Calculated properties

Compound; Symmetry; System; Method; DOS near EF (about ±0.2 eV) [states/eV per atom]
3R-CaSi2; R-3m; (11-20) surface, 7.6 Å film; DFT-PBEsol; 0.559